Calculated properties

Calculations on an O atom (bonded to 2 In and 1 Ga; 3.45 Å from the defect) at an O vacancy holding one H (charge +1; as H on metal; the missing O was bonded to 2 In and 1 Ga; nearest metals Ga at 2.0 Å, In at 2.1 Å, In at 2.7 Å, Ga at 3.0 Å and Zn at 3.3 Å) in low-density amorphous InGaZnO4 (5.53 g/cm³) with r2SCAN meta-GGA (remark: not checked against measurements; a learned potential made the glass; without the cell's charged background, about 0.2 eV higher per unit of positive charge; with the core hole its sign may differ) yield an initial-state contribution to the O 1s binding energy shift from the average over O atoms in the defect-free film of -0.51 eV and an initial-state oxygen 1s core-electron binding energy minus that of the same atom without the defect of 0.00 eV.